Simulation summary

According to HSE06+SOC, mobile electrons in BiOS in I4/mmm has a S at carrier concentration 1e+18 cm⁻³ and T = 900 K of -374 μV K⁻¹, a S at carrier concentration 1e+19 cm⁻³ and T = 900 K of -328 μV K⁻¹ and a S at carrier concentration 1e+20 cm⁻³ and T = 900 K of -147 μV K⁻¹.
According to r²SCAN+SOC, hole transport in AgCd2AlTe4 in I-42m has a S at carrier concentration 1e+18 cm⁻³ and T = 900 K of 649 μV K⁻¹, a S at carrier concentration 1e+19 cm⁻³ and T = 900 K of 452 μV K⁻¹, a S at carrier concentration 1e+20 cm⁻³ and T = 900 K of 261 μV K⁻¹ and a S at carrier concentration 1e+21 cm⁻³ and T = 900 K of 103 μV K⁻¹.
At the r²SCAN+SOC level, mobile electrons in La2AgCuO2S2 in P-4m2 shows a S at carrier concentration 1e+18 cm⁻³ and T = 900 K of -530 μV K⁻¹, a S at carrier concentration 1e+19 cm⁻³ and T = 900 K of -334 μV K⁻¹, a S at carrier concentration 1e+20 cm⁻³ and T = 900 K of -156 μV K⁻¹ and a S at carrier concentration 1e+21 cm⁻³ and T = 900 K of -49 μV K⁻¹.
At the r²SCAN+SOC level, mobile electrons in MgZnSeS in P3m1 shows a S at carrier concentration 1e+18 cm⁻³ and T = 900 K of -423 μV K⁻¹, a S at carrier concentration 1e+19 cm⁻³ and T = 900 K of -232 μV K⁻¹ and a S at carrier concentration 1e+20 cm⁻³ and T = 900 K of -84 μV K⁻¹.
At the r²SCAN+SOC level, hole transport in zabuyelite (Li2CO3) in C2/c (remark: The holes are so heavy that they may hop rather than move in bands, which the calculation assumes) shows a S at carrier concentration 1e+18 cm⁻³ and T = 900 K of 880 μV K⁻¹, a S at carrier concentration 1e+19 cm⁻³ and T = 900 K of 681 μV K⁻¹, a S at carrier concentration 1e+20 cm⁻³ and T = 900 K of 483 μV K⁻¹ and a S at carrier concentration 1e+21 cm⁻³ and T = 900 K of 283 μV K⁻¹.
According to r²SCAN+SOC, electrons in ZrO2 in P42/nmc has a S at carrier concentration 1e+18 cm⁻³ and T = 900 K of -672 μV K⁻¹, a S at carrier concentration 1e+19 cm⁻³ and T = 900 K of -475 μV K⁻¹, a S at carrier concentration 1e+20 cm⁻³ and T = 900 K of -286 μV K⁻¹ and a S at carrier concentration 1e+21 cm⁻³ and T = 900 K of -157 μV K⁻¹.
According to r²SCAN+SOC, hole transport in Bi2MgSnO6 in R3 has a S at carrier concentration 1e+18 cm⁻³ and T = 900 K of 844 μV K⁻¹, a S at carrier concentration 1e+19 cm⁻³ and T = 900 K of 645 μV K⁻¹, a S at carrier concentration 1e+20 cm⁻³ and T = 900 K of 447 μV K⁻¹ and a S at carrier concentration 1e+21 cm⁻³ and T = 900 K of 248 μV K⁻¹.
At the HSE06+SOC level, mobile electrons in AgSeF5 in Cc shows a S at carrier concentration 1e+18 cm⁻³ and T = 900 K of -734 μV K⁻¹, a S at carrier concentration 1e+19 cm⁻³ and T = 900 K of -536 μV K⁻¹, a S at carrier concentration 1e+20 cm⁻³ and T = 900 K of -339 μV K⁻¹ and a S at carrier concentration 1e+21 cm⁻³ and T = 900 K of -152 μV K⁻¹.